Computed values

Compound & Case & Method & Remark & Desorption energy of the etch product [eV] \\
\hline
(10-10)-oriented LaCl3 surface & reaction La* + 3 Cl* → La vacancy + LaCl3(g) at a top La atom (originally bonded to 8 Cl), 1.96 nm² supercell & r²SCAN+rVV10 & not checked against measurements & 4.93 \\